Computed values

F2RuY2 (space group I4/mmm), (100) surface, 7.0 Å film / BEEF-vdW / DOS within ~0.2 eV of EF 0.180 states/eV per atom
AsN2U2 (space group P-3m1), (11-20) surface, 7.6 Å film / PBEsol / DOS within ~0.2 eV of EF 1.819 states/eV per atom / spin polarisation in the vicinity of the Fermi level 75.33 % / maximum spin magnetic moment on a single atom 1.085 μB
Co2Ga2Y (space group P4/nmm) / r2SCAN / DOS within ~0.2 eV of EF 0.627 states/eV per atom
LaPdPb (space group P-62m), (10-10) surface, 20.1 Å film / r2SCAN / DOS within ~0.2 eV of EF 0.452 states/eV per atom
V5Ge (space group Cmmm), (100) surface, 8.2 Å film / PBEsol / DOS within ~0.2 eV of EF 1.006 states/eV per atom
B4HfNb2 (space group Immm), (010) surface, 8.3 Å film / rMS-RPBEl / DOS within ~0.2 eV of EF 0.547 states/eV per atom
AsSTh (space group P4/nmm) / r2SCAN+SOC / DOS within ~0.2 eV of EF 0.322 states/eV per atom
AgNiO2 (space group C2/c), (001) surface, 9.9 Å film / LDA / DOS within ~0.2 eV of EF 0.463 states/eV per atom / spin polarisation in the vicinity of the Fermi level 20.46 % / maximum spin magnetic moment on a single atom 0.664 μB
CsCo2S2 (space group I4/mmm), (100) surface, 7.4 Å film / r2SCAN / DOS within ~0.2 eV of EF 0.480 states/eV per atom / spin polarisation in the vicinity of the Fermi level -19.15 % / maximum spin magnetic moment on a single atom 1.681 μB
CuPd2V, (110)-oriented film, about 8 Å thick, with Au for the outermost Cu / PBEsol / DOS within ~0.2 eV of EF 0.877 states/eV per atom
B4Co4La (space group P42/n), (001) surface, 5.6 Å film / r2SCAN+rVV10 / DOS within ~0.2 eV of EF 0.724 states/eV per atom
GeTiV (space group P4/nmm) / LDA / DOS within ~0.2 eV of EF 0.592 states/eV per atom
NbRuCu (space group I4mm), (110) surface, 9.1 Å film / PBEsol / DOS within ~0.2 eV of EF 0.744 states/eV per atom
CuHfTi, (110)-oriented film, about 11 Å thick / PBEsol / DOS within ~0.2 eV of EF 1.098 states/eV per atom
CHf4N5Zr2 (space group C2/m), (010) surface, 4.8 Å film / LDA+SOC / DOS within ~0.2 eV of EF 0.546 states/eV per atom
Au3Pd4Sc (space group I4/mmm), (100) surface, 10.2 Å film / HISS / DOS within ~0.2 eV of EF 0.204 states/eV per atom
IrRhW, (010)-oriented film, about 9 Å thick (on the ordered crystal's own axes) / r2SCAN / DOS within ~0.2 eV of EF 1.044 states/eV per atom
WGe2 (space group Pnma), (100) surface, 12.7 Å film / r2SCAN / DOS within ~0.2 eV of EF 0.491 states/eV per atom
Ca2Ir2La3 (space group C2/m), (110) surface, 7.5 Å film / vdW-DF2 / DOS within ~0.2 eV of EF 0.993 states/eV per atom
Al2Ba3Sn2 (space group Immm), (100) surface, 11.4 Å film / BEEF-vdW / DOS within ~0.2 eV of EF 0.957 states/eV per atom
Al3Pd2RhZr3 (space group P-62m) / r2SCAN / DOS within ~0.2 eV of EF 0.573 states/eV per atom
Hf6P2Pt (space group P-62m), (10-10) surface, 19.0 Å film / PBEsol / DOS within ~0.2 eV of EF 0.777 states/eV per atom
AlZn7 (space group I4/mmm) / r2SCAN / DOS within ~0.2 eV of EF 0.279 states/eV per atom
AgAuZr6 (space group I4/mmm), (100) surface, 11.2 Å film / r2SCAN+D3(BJ) / DOS within ~0.2 eV of EF 1.187 states/eV per atom
V3W (space group Fm-3m), (110) surface, 8.5 Å film / HISS / DOS within ~0.2 eV of EF 0.811 states/eV per atom
AgAu3 (space group P63/mmc), (0001) surface, 9.6 Å film / HSE06 (remark: doubtful) / DOS within ~0.2 eV of EF 0.265 states/eV per atom
ZrIr2 (space group I41/amd), (001) surface, 18.5 Å film / HISS / DOS within ~0.2 eV of EF 0.513 states/eV per atom
MgRh2 (space group P63/mmc), (10-10) surface, 8.8 Å film / rev-vdW-DF2 / DOS within ~0.2 eV of EF 0.907 states/eV per atom
Co2Ni3Pt2 (space group C2/m), (100) surface, 12.0 Å film / r2SCAN / DOS within ~0.2 eV of EF 0.909 states/eV per atom / spin polarisation in the vicinity of the Fermi level -66.79 % / maximum spin magnetic moment on a single atom 2.194 μB
BPt2Rh (space group Pmmn), (100) surface, 5.6 Å film / PBEsol (remark: doubtful: the cells may differ in a second way, such as a distortion that only some of them made, so their differences needn't come from the stated change) / DOS within ~0.2 eV of EF 0.820 states/eV per atom
Mn5Si (space group P4/mmm), (110) surface, 5.8 Å film / r2SCAN / DOS within ~0.2 eV of EF 0.615 states/eV per atom / spin polarisation in the vicinity of the Fermi level -41.84 % / maximum spin magnetic moment on a single atom 4.052 μB
AgZn4 (space group I4/m), (110) surface, 4.3 Å film / HSE06 (remark: doubtful) / DOS within ~0.2 eV of EF 0.347 states/eV per atom